DFT results

## amorphous InGaZnO4 cooled from the melt at 3 K/ps, O atom (bonded to 2 In and 2 Zn; to 3 In and 1 Zn without the defect; 2.64 Å from the defect) at interstitial H (charge +1; as a hydroxyl; nearest metals Ga at 2.4 Å, Zn at 2.5 Å, In at 2.9 Å, Zn at 3.0 Å and Ga at 3.3 Å)
LAK on r2SCAN geometries results
remark: such values missed their lab check; a learned potential made the glass
¹⁷O quadrupole coupling C_Q (eQV_zz/h): 2.98 MHz

## non-crystalline In-Ga oxide of metal composition In:Ga = 1:2, O atom (bonded to 3 Ga at 1.89 to 1.94 Å), defect-free, quenched sample 5
HSE06 on r2SCAN geometries results
remark: such values missed their lab check; a learned potential made the glass
¹⁷O quadrupole coupling C_Q (eQV_zz/h): 3.42 MHz

## am-Ga2O3, O atom (bonded to 3 Ga at 1.83 to 2.02 Å), defect-free, quenched sample 5
DFT (r2SCAN) results
remark: such values missed their lab check; a learned potential made the glass
¹⁷O quadrupole coupling C_Q (eQV_zz/h): 5.24 MHz
EFG asymmetry parameter η: 0.55

## In-Ga-Zn oxide (amorphous, 10:1:1 metal atomic ratio), O atom (bonded to 2 In and 1 Zn at 1.99 to 2.08 Å), defect-free, quenched sample 5
DFT (r2SCAN) results
remark: such values missed their lab check; a learned potential made the glass
¹⁷O quadrupole coupling C_Q (eQV_zz/h): 4.76 MHz
EFG asymmetry parameter η: 0.43

## In-Ga-Zn oxide (amorphous, 2:1:2 metal atomic ratio), O atom (bonded to 1 In, 1 Ga and 1 Zn; to 1 Ga and 2 Zn without the defect; 2.45 Å from the defect) at interstitial H (charge +1; as a hydroxyl; nearest metals Ga at 2.5 Å, Ga at 2.5 Å, Zn at 2.6 Å, In at 2.7 Å and In at 2.7 Å)
HSE06 on r2SCAN geometries results
remark: such values missed their lab check; a learned potential made the glass; includes a lasting rearrangement of the glass
¹⁷O quadrupole coupling C_Q (eQV_zz/h): 4.58 MHz

## non-crystalline In-Zn oxide of metal composition In:Zn = 1:5, O atom (bonded to 4 Zn at 1.96 to 2.04 Å) (the lower in coupling of 2 such), defect-free, quenched sample 5
DFT (r2SCAN) results
remark: such values missed their lab check; a learned potential made the glass; the sign means little, as η is near 1
¹⁷O quadrupole coupling C_Q (eQV_zz/h): -2.57 MHz
EFG asymmetry parameter η: 0.97

## amorphous In-Ga-Zn oxide (In:Ga:Zn = 1:4:1), O atom (bonded to 1 In and 2 Ga; 2.71 Å from the defect) at interstitial H (charge -1; as H on metal; nearest metals In at 1.8 Å, Ga at 2.2 Å, Ga at 2.5 Å, Ga at 2.7 Å and In at 2.8 Å)
LAK on r2SCAN geometries results
remark: such values missed their lab check; a learned potential made the glass; usually not the lowest form at this charge; includes a lasting rearrangement of the glass; the sign means little, as η is near 1
¹⁷O quadrupole coupling C_Q (eQV_zz/h): 5.60 MHz

## non-crystalline In-Ga oxide of metal composition In:Ga = 1:5, O atom (bonded to 3 Ga; 3.47 Å from the defect) at interstitial H (charge -1; as H on metal; nearest metals In at 1.8 Å, In at 2.0 Å, Ga at 2.8 Å, Ga at 2.8 Å and In at 3.2 Å)
DFT (r2SCAN) results
remark: such values missed their lab check; a learned potential made the glass; usually not the lowest form at this charge; includes a lasting rearrangement of the glass
¹⁷O quadrupole coupling C_Q (eQV_zz/h): 6.29 MHz
EFG asymmetry parameter η: 0.09

## In-Ga-Zn oxide (amorphous, 3:1:1 metal atomic ratio), O atom (neighbours Zn at 1.96 Å (which has 4 O), Zn at 1.96 Å (4 O), Zn at 1.98 Å (4 O), In at 2.14 Å (6 O); 2.92 Å from the defect) at an O vacancy holding one H (charge -1; as H on metal; the missing O was bonded to 2 In and 2 Zn; nearest metals Zn at 1.7 Å, Zn at 1.9 Å, In at 2.4 Å, Zn at 2.5 Å and Ga at 3.2 Å)
DFT (r2SCAN) results
remark: such values missed their lab check; a learned potential made the glass; it may ionize in a larger cell; metals trap two of the electrons, and in HSE06 such forms are almost never as stable as charge +1; includes a lasting rearrangement of the glass
¹⁷O quadrupole coupling C_Q (eQV_zz/h): 2.97 MHz
EFG asymmetry parameter η: 0.17

## am-In2O3, O atom (neighbours In at 2.08 Å (which has 5 O), In at 2.13 Å (5 O), In at 2.15 Å (6 O), In at 2.46 Å (6 O); 3.92 Å from the defect) at interstitial H (charge -1; as H on metal; nearest metals In at 2.1 Å, In at 2.2 Å, In at 2.4 Å, In at 2.5 Å and In at 3.2 Å)
HSE06 on r2SCAN geometries results
remark: such values missed their lab check; a learned potential made the glass; usually not the lowest form at this charge; includes a lasting rearrangement of the glass
¹⁷O quadrupole coupling C_Q (eQV_zz/h): 3.36 MHz
EFG asymmetry parameter η: 0.50

## amorphous Ga-Zn oxide (Ga:Zn = 5:1), O atom (bonded to 3 Ga; 3.43 Å from the defect) at an O vacancy (charge +2; the missing O was bonded to 3 Ga; nearest metals Ga at 1.8 Å, Ga at 2.0 Å, Ga at 2.4 Å, Ga at 3.2 Å and Ga at 3.2 Å)
DFT (r2SCAN) results
remark: such values missed their lab check; a learned potential made the glass
¹⁷O quadrupole coupling C_Q (eQV_zz/h): 4.34 MHz
EFG asymmetry parameter η: 0.81

## amorphous In-Ga-Zn oxide (In:Ga:Zn = 1:3:6), O atom (bonded to 1 Ga and 2 Zn; 2.46 Å from the defect) at interstitial H (charge -1; as H on metal; nearest metals Zn at 1.6 Å, Zn at 1.8 Å, Ga at 2.5 Å, Zn at 3.1 Å and In at 3.2 Å)
LAK on r2SCAN geometries results
remark: such values missed their lab check; a learned potential made the glass; usually not the lowest form at this charge
¹⁷O quadrupole coupling C_Q (eQV_zz/h): -3.61 MHz

## In-Ga-Zn oxide (amorphous, 2:1:1 metal atomic ratio), O atom (bonded to 3 In; 3.65 Å from the defect) at interstitial H (charge -1; as a hydroxyl; nearest metals Zn at 2.6 Å, Ga at 2.7 Å, In at 2.7 Å, In at 2.7 Å and Zn at 3.1 Å)
DFT (r2SCAN) results
remark: such values missed their lab check; a learned potential made the glass; it may ionize in a larger cell; metals trap two of the electrons, and in HSE06 such forms are almost never as stable as charge +1
¹⁷O quadrupole coupling C_Q (eQV_zz/h): 4.09 MHz
EFG asymmetry parameter η: 0.62

## non-crystalline Ga-Zn oxide of metal composition Ga:Zn = 1:1, O atom (bonded to 4 Zn; 3.91 Å from the defect) at interstitial H (charge -1; as H on metal; nearest metals Ga at 1.5 Å, Zn at 2.8 Å, Zn at 2.9 Å, Ga at 3.1 Å and Ga at 3.2 Å)
LAK on r2SCAN geometries results
remark: such values missed their lab check; a learned potential made the glass; usually not the lowest form at this charge
¹⁷O quadrupole coupling C_Q (eQV_zz/h): 2.26 MHz

## In-Ga-Zn oxide (amorphous, 5:1:3 metal atomic ratio), O atom (bonded to 1 In, 1 Ga and 2 Zn; 3.28 Å from the defect) at an O vacancy holding two H (charge 0; as two H on metals; the missing O was bonded to 2 In and 2 Zn; nearest metals In at 2.1 Å, Zn at 2.3 Å, In at 2.4 Å, Zn at 2.6 Å and Zn at 3.7 Å)
HSE06 on r2SCAN geometries results
remark: such values missed their lab check; a learned potential made the glass
¹⁷O quadrupole coupling C_Q (eQV_zz/h): -3.46 MHz

## amorphous In-Zn oxide (In:Zn = 1:2), O atom (bonded to 4 In; 2.50 Å from the defect) at interstitial H (charge -1; as H on metal; nearest metals Zn at 1.7 Å, Zn at 2.0 Å, In at 2.0 Å, In at 2.8 Å and Zn at 3.3 Å)
LAK on r2SCAN geometries results
remark: such values missed their lab check; a learned potential made the glass; it may ionize in a larger cell; usually not the lowest form at this charge
¹⁷O quadrupole coupling C_Q (eQV_zz/h): -1.38 MHz